DFT results

We ran HSE06 on r2SCAN+rVV10 geometries on polar Pca2₁ ZrO2 containing Tm on 6.25% of cation sites together with compensating O-site vacancies on 1.56% of O sites (zero stress, one Zr30Tm2O63 SQS supercell, best unconstrained minimum-energy path found for switching 32 f.u.) (remark: not checked against measurements) and found that its polarization reversal barrier is 27.3 meV per formula unit.
We ran LAK on r2SCAN geometries on an O atom (bonded to 2 Ga and 1 Zn; 2.85 Å from the defect) at an O vacancy (charge +2; the missing O was bonded to 2 Ga and 1 Zn; nearest metals Ga at 2.0 Å, Ga at 2.3 Å, Ga at 2.6 Å, Zn at 2.7 Å and In at 3.4 Å) in amorphous In-Ga-Zn oxide (In:Ga:Zn = 1:4:1) (remark: such values missed their lab check; a learned potential made the glass; includes a lasting rearrangement of the glass) and found that its C_Q(¹⁷O) is 5.02 MHz.
We ran DFT (r2SCAN) on Cu substituting for Ru at the coincidence interface of RuAl(110) with Ti(0001) (one solute atom per 1.26 nm², matched at 10:18 surface cells, rotated by 5.3°, Ti strained by -2.2% and -4.2%) (remark: not checked against measurements; an idealized interface, with no sites tried inside the Ti) and found that its min E_seg vs. substitutional solute in bulk RuAl (E_seg < 0: segregation favored) is 0.08 eV.
We ran r2SCAN+rVV10 on Er_Mo in 2H-molybdenum ditelluride [P6_3/mmc, no. 194] and found that its shortest Er–Te bond length, q = 0 is 2.89 angstrom, its magnitude of the Er displacement from its lattice site for defect charge 0 is 0.03 angstrom, its shortest Er–Te bond length, q = -2 is 2.89 angstrom, its magnitude of the Er displacement from its lattice site for defect charge -2 is 0.07 angstrom, its shortest Er–Te bond length, q = -3 is 2.88 angstrom and its magnitude of the Er displacement from its lattice site for defect charge -3 is 0.00 angstrom.
We ran HISS on the O_N–B_Si complex in β-silicon nitride (3-fold Si-coordinated N site, mean distance 1.74 Å, total magnetic moment 1 μB for q = -1 and 0 μB for q = -2, metastable configuration for q = -1) (remark: one charge is never the lowest (negative U); the pair isn't bound at some charges; such values missed their lab check) and found that its Franck–Condon energy EFC in final charge state -1, from the ground-state geometry of initial charge state -2 is 1.89 eV, its dimensionless Huang–Rhys coupling constant S for the defect relaxing in charge state -1 from its charge -2 geometry is 34, its effective phonon energy at charge -1, -1/-2 configuration coordinate is 52 meV, its Franck–Condon energy EFC in final charge state -2, from the ground-state geometry of initial charge state -1 is 1.84 eV, its dimensionless Huang–Rhys coupling constant S for the defect relaxing in charge state -2 from its charge -1 geometry is 27 and its effective phonon energy at charge -2, -1/-2 configuration coordinate is 64 meV.
We ran DFT (r2SCAN) on a Zn atom (bonded to 5 O; 3.52 Å from the defect) at an O vacancy holding one H (charge -1; as H on metal; the missing O was bonded to 1 Ga and 2 Zn; nearest metals Zn at 1.2 Å, Zn at 1.8 Å, Ga at 1.9 Å, Zn at 3.3 Å and Ga at 3.8 Å) in amorphous InGaZnO4 of low density (5.53 g/cm³) (remark: not checked against measurements; a learned potential made the glass; it may ionize in a larger cell; metals trap two of the electrons, and in HSE06 such forms are almost never as stable as charge +1; without the cell's charged background, about 0.2 eV higher per unit of positive charge; with the core hole its sign may differ) and found that its initial-state Zn 1s core-level binding energy shift relative to the Zn average in the defect-free film is -0.12 eV and its initial-state Zn 1s core-level binding energy shift relative to the same atom in the defect-free structure is -0.12 eV.
We ran PBEsol on HSE06 geometries on Cr_Zr in monoclinic zirconia (charge -2, spin 2, about C1 symmetry, nucleus: O with 1 Cr at 2.12 Å and 3 Zr at 2.14 to 2.25 Å, 2.12 Å from the atom with the most spin) and found that its isotropic hyperfine interaction with the oxygen-17 nucleus is 0.91 MHz, its anisotropic ¹⁷O hyperfine coupling constant b (A∥ = a + 2b) is -0.79 MHz, its eQV_zz/h at the ¹⁷O nucleus is -1.14 MHz and its local spin population from Voronoi analysis is 0.027 electrons.
When an ordered monolayer of the phosphonic acid C6H7O3P (R-PO(OH)2 → RPO3H* + ½ H2, R = phenyl) on unmodified aluminum (111) (molecules packed at 4.15 per nm², 2 to a cell) is calculated with BEEF-vdW on rev-vdW-DF2 geometries (remark: not checked against measurements; a thicker slab binds a little more weakly), the monolayer formation energy per molecule from the uncoated substrate and the vapor (negative values favorable) is -2.42 eV.
When Sn-doped InAlP2 (P-4m2, 1.4×10²¹ cm⁻³, 12.5% of In sites substituted) (chemically ordered alloy, periodic neutral impurities, r2SCAN lattice of the undoped host, spin-orbit coupling neglected) is calculated with LAK on r2SCAN geometries (remark: not checked against measurements; its carriers are neither clearly free nor bound), the spin magnetic moment per dopant atom is 0.81 μ_B, the on-site magnetic moment of tin is 0.13 μ_B and the magnetic moment on the ligands of Sn is 0.22 μ_B.
When NbOI2-type NbOCl2 monolayer, uncharged 180° domain wall (at +4% strain along the metal-oxygen chain axis with the other axis held, started within a pair of chains, two walls per 4 cells) is calculated with DFT-PBEsol (remark: not checked against measurements; the wall may be at a saddle, and functionals differ widely), the σDW (negative if stripe domains are more stable) is 2.25 meV/Å, the wall width from the steepest gradient between rows is 3.0 angstrom and the max. polar off-centering between DWs divided by the monodomain value is 1.
When Ir(Me-amd)(CO)2 adsorbed on Ir(111) precovered with 5.6 CO per nm² (1.61 nm² cell, Me-amd: N,N'-dimethylacetamidinate) is calculated with rev-vdW-DF2, the shortest adsorbate-surface Ir-Ir bond length is 2.56 angstrom, the minimum bond length from adsorbed-species nitrogen to surface iridium is 2.15 angstrom, the minimum bond length from adsorbed-species carbon to surface iridium is 2.00 angstrom, the longest Ir-N bond length in the adsorbate is 2.21 angstrom, the longest C-N bond length in the adsorbate is 1.48 angstrom and the carbon–carbon bond length in the adsorbate is 1.49 angstrom.
When an MFM capacitor at V = 0 (film: Pca21 HfO2 (111), both electrodes: Re (0001)) (film thickness: 6 cation planes, electrodes: hcp Re strained to the film, interfaces: abrupt, single domain, P reference: cubic fluorite) is calculated with r2SCAN+rVV10 (remark: not checked against measurements), the out-of-plane electric field in the film (negative when opposite to the polarization) is 1.3 MV/cm.